ordered Zr$_{0.5}$Ti$_{0.5}$C(11$\bar{2}$0) slab (space group No. 166), film 6.4 angstroms in thickness; DFT-LDA (remark: doubtful); average DOS within approximately ±0.2 eV of the Fermi level 0.211 states/eV per atom
δ-Al$_{3}$Ni$_{2}$(10$\bar{1}$0) slab, film 7.0 angstroms in thickness; PET-OMat-S (machine-learned potential); specific surface energy 2.17 J m⁻²
ordered KBr$_{0.75}$Cl$_{0.25}$ (space group No. 229); DFT (PBE); calculated widest band gap in the vicinity of the Fermi level 4.322 eV; calculated E$_{LUMO}$ − E$_{HOMO}$ 4.322 eV
wurtzite AlN(10$\bar{1}$0) slab (space group No. 186), film 5.4 angstroms in thickness; DFT (PBE); E$_{vac}$ − E$_{VBM}$ 5.62 eV; vs observed: AlN (P63mc): ionisation energy 9.5 eV (air-exposed epitaxial film, unchanged after sputter and anneal, synchrotron ARUPS)
HgPbSTe (space group No. 160); r2SCAN meta-GGA; a-axis lattice constant 4.853 angstrom; c-axis lattice parameter 19.18 angstrom
thortveitite (O$_{7}$Sc$_{2}$Si$_{2}$) (space group No. 12), (110) slab, film 5.1 angstroms in thickness; WC; E$_{vac}$ − E$_{VBM}$ 6.88 eV
ordered AlP$_{0.5}$As$_{0.5}$(11$\bar{2}$0) slab (space group No. 160), film 7.9 angstroms in thickness; HSEsol; calculated band gap E$_{g}$ 1.91 eV
Fe$_{3}$Pd(110) slab (space group No. 225), film 4.1 angstroms in thickness; DFT (PBEsol); work function φ 4.75 eV
Mg$_{2}$O$_{12}$PbS$_{3}$ (space group No. 176); SevenNet-l3i5 (machine-learned potential); elastic constant C$_{44}$ 26.58 GPa; maximum zone-centre vibrational frequency of the computational cell 1200 cm^-1; VRH Poisson's ratio 0.224; longitudinal wave velocity of the polycrystalline aggregate 4.636 km s⁻¹; polycrystalline transverse sound velocity 2.765 km s⁻¹; Debye temperature derived from elastic moduli 381.1 K
AlAsGaN(11$\bar{2}$0) slab (space group No. 160), film 3.5 angstroms in thickness; DFT (PBEsol); average nearest-neighbor distance ⟨d$_{NN}$⟩ 1.968 angstrom; separation of the film's two opposite outermost atomic planes 2.863 angstrom; minimum nearest-neighbour distance 1.801 angstrom
stranskiite (As$_{2}$CuO$_{8}$Zn$_{2}$), (001) slab, film 6.3 angstroms in thickness; PBE+D3(BJ); largest local spin magnetic moment μ$_{spin}$ 0.694 μ_B
N$_{3}$NbTa$_{2}$(10$\bar{1}$0) slab (space group No. 190), film 13.6 angstroms in thickness; DFT (PBEsol); work function φ 4.58 eV